First-principles data

SiO2 on Si(001) (model 3), Si atom (bonded to 1 H at 1.46 Å and 3 O at 1.62 to 1.64 Å; bonded to the added H; 1.9 Å into the amorphous SiO2 from the interface) at a regular Si-Si bond with added H (charge 0; spin moment 1 μB; 0.5 Å into the Si from the interface) in a stack
functional: HSE06 ΔSCF
remark: atoms' shifts narrowly missed their lab check; one small model of the interface; the mean of any spin-split line; the passivant doesn't stay bonded at the defect; the named bond stays whole, and another breaks; the frozen core made Si's shifts 12% too large in test molecules; includes this model's interface dipole
Si 2p core-level binding-energy shift ΔEB from the average peak position inside the pristine silicon: 3.27 eV